CSi4Sn (P3m1, no. 156), -3% isotropic strain within the (0001) plane by r2SCAN+rVV10 → calculated band gap 0.00 eV
CoGa2MgRh4 (P4/mmm, no. 123), under +1.2% shear between [001] and [110] by LDA → calculated band gap 0.00 eV
Ag2Au2Cu (I4mm, no. 107) by vdW-DF3-opt1 → calculated band gap 0.00 eV
AgH6IrLi2 (P-3m1, no. 164), -1% isotropic strain within the (0001) plane by TASK → calculated band gap 3.14 eV
CsRbRhCl4Br2 (I-4m2) by LDA → calculated band gap 0.00 eV
S3Sc5SeSi (Cm, no. 8), -2.4% isotropic strain within the (010) plane by HSE → calculated band gap 0.00 eV
ordered GaP0.2As0.8 (Imm2, no. 44) by HSE06@PBE → calculated band gap 1.50 eV; vs observed: GaP0.2As0.8 (alloy, F-43m): band gap = 1.65 eV (300 K, direct, electroreflectance)
Cu2GeP2 (I-42d, no. 122), in the unit cell of Cu2SiP2 by GGA-PBEsol → calculated band gap 0.00 eV
Li2HgGeS2Se2 (Fmm2), +2% biaxial strain in the (001) plane by DSH → calculated band gap 2.51 eV
SrLu2HfO6 (R-3) by r2SCANh → calculated band gap 5.37 eV
FeRhTaTi (F-43m, no. 216) by GGA-PBEsol → calculated band gap 0.00 eV
Mo4Pd4Ti3V (Amm2, no. 38) by HSE → calculated band gap 0.00 eV